{"compound": "low-density a-InGaZnO4 model with ρ = 5.24 g·cm⁻³", "system": "O atom (neighbours Zn at 1.94 Å (which has 4 O), Zn at 1.96 Å (4 O), In at 2.00 Å (4 O); 3.72 Å from the defect) at an O vacancy (charge 0; the missing O was bonded to 1 In, 1 Ga and 1 Zn; nearest metals Zn at 1.7 Å, In at 1.7 Å, Ga at 2.8 Å, In at 3.1 Å and Ga at 3.3 Å), broadening of 1 eV, energy axis shifted so the ZnO peak matches experiment", "method": "LAK with a full core hole on r2SCAN geometries", "remark": "not checked against measurements; a learned potential made the glass", "maximum cross section σ_max of the sole O K-edge absorption peak [Mb]": 1.04}
{"compound": "amorphous indium gallium zinc oxide with an atomic ratio of In:Ga:Zn = 1:2:1", "system": "O atom (neighbours Ga at 1.83 Å (which has 4 O), Zn at 1.89 Å (4 O), In at 2.05 Å (5 O)), quenched sample no. 2, free of defects, convolved with a 1 eV broadening function, energies calibrated on the observed peak of ZnO", "method": "LAK with a full core hole on r2SCAN geometries", "remark": "not checked against measurements; a learned potential made the glass", "O K-edge σ_abs at peak 1 of 4 [Mb]": 0.47, "σ_abs at O K-edge peak 2 of 4 [Mb]": 0.97, "σ_peak (O K-edge XAS, peak 3 of 4) [Mb]": 0.89, "absolute height of the 4th of 4 oxygen K-edge XAS peaks [Mb]": 0.48}
{"compound": "amorphous In-Zn oxide (In:Zn = 1:3)", "system": "O atom (neighbours Zn at 1.87 Å (which has 3 O), Zn at 2.00 Å (5 O), Zn at 2.01 Å (4 O), In at 2.26 Å (6 O); 3.16 Å from the defect) at an O vacancy (charge 0; the missing O was bonded to 1 In and 3 Zn; nearest metals Zn at 1.7 Å, Zn at 1.8 Å, In at 2.0 Å, Zn at 2.4 Å and In at 3.3 Å), 1 eV broadening, energy scale calibrated to ZnO's measured peak", "method": "r2SCAN with a full core hole", "remark": "not checked against measurements; a learned potential made the glass", "O K-edge σ_abs at peak 1 of 3 [Mb]": 1.09, "σ_abs at O K-edge peak 2 of 3 [Mb]": 0.71, "σ_peak (O K-edge XAS, peak 3 of 3) [Mb]": 0.68}
{"compound": "amorphous indium gallium zinc oxide with an atomic ratio of In:Ga:Zn = 3:1:1", "system": "O atom (neighbours Ga at 1.82 Å (which has 5 O), Zn at 1.93 Å (4 O), In at 2.11 Å (5 O); 2.78 Å from the defect) at an O vacancy (charge +2; the missing O was bonded to 2 In and 1 Zn; nearest metals In at 2.6 Å, In at 2.6 Å, Zn at 2.9 Å, Ga at 3.1 Å and In at 3.5 Å), broadening of 1 eV, energy axis shifted so the ZnO peak matches experiment", "method": "LAK with a full core hole on r2SCAN geometries", "remark": "not checked against measurements; a learned potential made the glass; includes a lasting rearrangement of the glass", "O K-edge σ_abs at peak 1 of 3 [Mb]": 0.82, "σ_abs at O K-edge peak 2 of 3 [Mb]": 0.89, "σ_peak (O K-edge XAS, peak 3 of 3) [Mb]": 0.49}
{"compound": "amorphous In-Ga-Zn oxide (In:Ga:Zn = 1:3:2)", "system": "O atom (neighbours Ga at 1.87 Å (which has 4 O), Ga at 1.91 Å (4 O), Zn at 2.04 Å (4 O)), defect-free, quenched sample 2, 1 eV broadening, energy scale calibrated to ZnO's measured peak", "method": "r2SCAN with a full core hole", "remark": "not checked against measurements; a learned potential made the glass", "O K-edge σ_abs at peak 1 of 3 [Mb]": 1.51, "σ_abs at O K-edge peak 2 of 3 [Mb]": 0.90, "σ_peak (O K-edge XAS, peak 3 of 3) [Mb]": 0.41}
{"compound": "In2O3 (amorphous)", "system": "O atom (neighbours In at 2.06 Å (which has 4 O), In at 2.21 Å (4 O), In at 2.24 Å (5 O); 2.84 Å from the defect) at an O vacancy (charge 0; the missing O was bonded to 3 In; nearest metals In at 1.7 Å, In at 2.0 Å, In at 2.6 Å, In at 3.8 Å and In at 3.8 Å), broadening of 1 eV, energy axis shifted so the ZnO peak matches experiment", "method": "r2SCAN with half a core hole", "remark": "not checked against measurements; a learned potential made the glass; it may ionize in a larger cell", "O K-edge σ_abs at peak 1 of 5 [Mb]": 0.75, "σ_abs at O K-edge peak 2 of 5 [Mb]": 0.98, "σ_peak (O K-edge XAS, peak 3 of 5) [Mb]": 0.89, "absolute height of the 4th of 5 oxygen K-edge XAS peaks [Mb]": 0.55, "absolute height of the 5th of 5 oxygen K-edge XAS peaks [Mb]": 0.41}
{"compound": "amorphous In-Zn oxide (In:Zn = 1:1)", "system": "O atom (of a hydroxyl; neighbours Zn at 2.13 Å (which has 4 O), In at 2.19 Å (6 O), In at 2.20 Å (6 O); H at 1.010 Å; 1.01 Å from the defect) at interstitial H (charge +1; as a hydroxyl; nearest metals Zn at 2.4 Å, Zn at 2.6 Å, In at 2.6 Å, In at 2.8 Å and In at 3.0 Å), 1 eV broadening, energy scale calibrated to ZnO's measured peak", "method": "LAK with a full core hole on r2SCAN geometries", "remark": "not checked against measurements; a learned potential made the glass", "O K-edge σ_abs at peak 1 of 3 [Mb]": 0.73, "σ_abs at O K-edge peak 2 of 3 [Mb]": 0.87, "σ_peak (O K-edge XAS, peak 3 of 3) [Mb]": 1.17}
{"compound": "amorphous indium gallium zinc oxide with an atomic ratio of In:Ga:Zn = 1:3:6", "system": "O atom (neighbours Zn at 1.91 Å (which has 3 O), Zn at 1.96 Å (5 O), In at 2.08 Å (4 O); 2.77 Å from the defect) at an O vacancy (charge 0; the missing O was bonded to 1 In, 1 Ga and 2 Zn; nearest metals Ga at 1.7 Å, Zn at 1.7 Å, Zn at 1.9 Å, In at 2.8 Å and Ga at 3.5 Å), broadening of 1 eV, energy axis shifted so the ZnO peak matches experiment", "method": "r2SCAN with a full core hole", "remark": "not checked against measurements; a learned potential made the glass", "O K-edge σ_abs at peak 1 of 3 [Mb]": 0.90, "σ_abs at O K-edge peak 2 of 3 [Mb]": 0.44, "σ_peak (O K-edge XAS, peak 3 of 3) [Mb]": 0.45}
{"compound": "amorphous indium gallium zinc oxide with an atomic ratio of In:Ga:Zn = 5:1:3", "system": "O atom (of a hydroxyl; neighbours In at 2.18 Å (which has 6 O), In at 2.20 Å (5 O), Zn at 2.33 Å (5 O); H at 0.983 Å; 0.98 Å from the defect) at interstitial H (charge +1; as a hydroxyl; nearest metals In at 2.5 Å, In at 2.7 Å, Zn at 2.8 Å, In at 2.9 Å and In at 3.0 Å), broadening of 1 eV, energy axis shifted so the ZnO peak matches experiment", "method": "r2SCAN with half a core hole", "remark": "not checked against measurements; a learned potential made the glass", "O K-edge σ_abs at peak 1 of 2 [Mb]": 0.77, "σ_abs at O K-edge peak 2 of 2 [Mb]": 1.15}
{"compound": "amorphous In-Ga-Zn oxide (In:Ga:Zn = 1:1:2)", "system": "O atom (neighbours Ga at 1.91 Å (which has 4 O), Zn at 1.98 Å (4 O), Zn at 2.11 Å (4 O), In at 2.45 Å (6 O), Zn at 2.45 Å (4 O)), defect-free, quenched sample 3, rearranged to a lower form, 1 eV broadening, energy scale calibrated to ZnO's measured peak", "method": "r2SCAN with half a core hole", "remark": "not checked against measurements; a learned potential made the glass", "O K-edge σ_abs at peak 1 of 4 [Mb]": 1.04, "σ_abs at O K-edge peak 2 of 4 [Mb]": 1.07, "σ_peak (O K-edge XAS, peak 3 of 4) [Mb]": 1.06, "absolute height of the 4th of 4 oxygen K-edge XAS peaks [Mb]": 0.39}
{"compound": "amorphous In-Ga-Zn oxide (In:Ga:Zn = 2:1:1)", "system": "O atom (neighbours Ga at 1.81 Å (which has 4 O), Zn at 1.93 Å (4 O), In at 2.12 Å (6 O)), defect-free, quenched sample 4, rearranged to a lower form, 1 eV broadening, energy scale calibrated to ZnO's measured peak", "method": "LAK with a full core hole on r2SCAN geometries", "remark": "not checked against measurements; a learned potential made the glass", "O K-edge σ_abs at peak 1 of 3 [Mb]": 1.03, "σ_abs at O K-edge peak 2 of 3 [Mb]": 0.63, "σ_peak (O K-edge XAS, peak 3 of 3) [Mb]": 0.39}
{"compound": "amorphous indium gallium zinc oxide with an atomic ratio of In:Ga:Zn = 4:1:1", "system": "O atom (neighbours In at 2.02 Å (which has 5 O), In at 2.06 Å (6 O), In at 2.20 Å (6 O)), quenched sample no. 1, free of defects, convolved with a 1 eV broadening function, energies calibrated on the observed peak of ZnO", "method": "LAK with a full core hole on r2SCAN geometries", "remark": "not checked against measurements; a learned potential made the glass", "O K-edge σ_abs at peak 1 of 2 [Mb]": 0.77, "σ_abs at O K-edge peak 2 of 2 [Mb]": 0.73}